compound	symmetry	system	functional	calculated band-gap energy [eV]
SrMg₂Rh₂	No. 127	-	HISS	0.00
Sc₂HfGe₂	No. 127	(100)-oriented surface, 14.2 Å thick film	HSEsol	0.00
Fe2CoPtB2	Fmm2	(110) surface, 5.5 Å film	HISS	0.00
K3GaH6	Fm-3m	-	DFT-HSE06	2.66
LaYPt₂	No. 38	-	HISS	0.00
Hf₃Ti₃CuTe₂	No. 189	-	DFT-HSE06	0.00
CaIn₂Ir₄Ge₄	-	slab cut parallel to the (001) plane, slab thickness of about 13 Å, surface indexed in the ordered cell	DFT-r2SCAN	0.00
ScIrGa₂	-	slab cut parallel to the (110) plane, slab thickness of about 8 Å, surface indexed in the ordered cell	DFT-HSE06	0.00